Computed values

Task: estimate the hybrid DFT (HSE06) result for PdNb3 in Pm-3n, cubic (in the V3Pd lattice).
Answer: frequency of the lowest Γ-point optical mode (negative values denote imaginary frequencies) 90.82 cm-1

Task: estimate the hybrid DFT (HSE06) result for AlPS2Se2 in C2, monoclinic.
Answer: calculated electronic band gap 2.74 eV

Q: What does DFT-PBEsol give for wurtzite cadmium monosulfide in P63mc, hexagonal (uniaxially strained by +3% along [0001], zero transverse strain)?
A: The E_strained − E_unstrained is 6.157 meV per atom and the σ_uniaxial (tensile > 0) is 2.795 GPa.

Q: What does AM05 give for Ti2InN in P63/mmc?
A: The average volume per atom is 14.1 Å3/atom.